Formula	System	Method	Remark	Differential reaction energy per molecule between coverages of 0 and 0.6 nm⁻² [eV]
distorted cubic TaN(100), bare	inhibitor layer of aniline (bound by aniline → C6H6N* + ½ H2), 1.54 nm² cell	optB88-vdW//r2SCAN+rVV10	r2SCAN+rVV10 missed its lab check on layers' densities and losses; its electronic state is in doubt	-1.74
clean Ru(0001) surface	inhibitor layer of octylphosphonic acid (bound by OctPO3H2 → PC8H18O3* + ½ H2), 1.57 nm² cell	rev-vdW-DF2//r2SCAN+rVV10	r2SCAN+rVV10 missed its lab check on layers' densities and losses	-2.25
TiN(100) (clean surface)	inhibitor layer of 1,3-diisopropylimidazol-2-ylidene (bound by IiPr → C9H15N2* + ½ H2), 1.78 nm² cell	rev-vdW-DF2//r2SCAN+rVV10	r2SCAN+rVV10 missed its lab check on layers' densities and losses; its electronic state is in doubt	-1.26